DFT results

HSE06 ΔSCF on r²SCAN+rVV10 geometries predicts that a surface Zn atom (bonded to 3 O, and to I of the adsorbate; 1.2 Å below the adsorbate-free surface's top heavy atom; one of 2 alike) beside reacted SiH2I2 (split into SiH2 (on O) and 2 × I (on Zn)) on hydroxyl-covered wurtzite-type ZnO(0001) bearing 5.6 bridge-bonded OH groups per square nanometer (coverage 0.92 per nm²) (remark: its lab check passed, but had no case like this; the slab has an unscreened polarization field; the slab's own field lowers the top's lines by roughly 0.2 eV against the substrate's; other products may be lower) has a ΔBE(Zn 2p3/2) vs. the substrate peak of 0.35 eV.